DFT results

tetragonal cesium sodium magnesium phosphide CsNaMg2P2 (#99) by r2SCAN+rVV10 → d_NN(Mg–P) 2.57 Å, d_NN(Na–Mg) 3.18 Å, d_NN(Cs–P) 3.60 Å
monoclinic barium indium lead phosphide Ba2InPbP (#11) by r2SCAN+rVV10 → d_NN(In–P) 2.49 Å, d_NN(In–Pb) 2.89 Å, d_NN(Ba–P) 3.09 Å